Computed values

HSE06 + transition-state theory with a kT/h prefactor run on O vacancy near an interface of the Hf0.5Zr0.5O2/SiO2/Si(001) stack, 0.1 Å into the amorphous Hf0.5Zr0.5O2 from interface 2, the first interface of SiO2 with Hf0.5Zr0.5O2, total charge 0, reaction: the O vacancy + H2 → 2 H on its cations (remark: one path at one site in one model; an end point may not be fully relaxed; not checked against measurements) finished: log10 of the zero-point-corrected reverse rate per second (at 125 °C) = -11.4, log10 of the zero-point-corrected reverse rate per second (at 400 °C) = -1.3
r2SCAN meta-GGA run on amorphous indium gallium zinc oxide with an atomic ratio of In:Ga:Zn = 3:2:1, In atom (bonded to 5 O; 3.45 Å from the defect) at an O vacancy holding one H (charge -1; as H on metal; the missing O was bonded to 2 In and 2 Ga; nearest metals Ga at 2.0 Å, In at 2.1 Å, In at 2.2 Å, Ga at 2.2 Å and In at 3.5 Å) (remark: not checked against measurements; a learned potential made the glass; metals trap two of the electrons, and in HSE06 such forms are almost never as stable as charge +1; without the cell's charged background, about 0.2 eV higher per unit of positive charge; with the core hole its sign may differ) finished: initial-state In 1s binding-energy shift (relative to its element's mean in the defect-free film) = -0.53 eV, initial-state In 1s binding-energy shift (relative to the same atom without the defect) = -0.29 eV
RPBE//r²SCAN+rVV10 run on α-quartz SiO2(0001) terminated by 9.7 geminal silanols per nm², after OH → Cl exchange of 0.7 per nm², reaction OH(surface) + HCl(g) → Cl(surface) + H2O(g), 1.44 nm² surface cell (remark: not checked against measurements) finished: mean reaction energy (from zero up to this coverage) = 0.48 eV
LAK ΔSCF on r²SCAN geometries run on TiN(001)/m-ZrO2(010)/TiN(001) (+5.5 O/nm²), Ti atom (bonded to 5 N at 2.00 to 2.38 Å, 1 O at 2.20 Å and 1 Cl at 2.39 Å; bonded to the added Cl; in the electrode's outer plane) at Cl on O's site (2.1 Å into the monoclinic ZrO2(010) from the electrode's outer plane) in a stack (remark: atoms' shifts narrowly missed their lab check; one small model of the interface) finished: core-level Ti 2p binding-energy shift (relative to the same atom without the defect) = -0.68 eV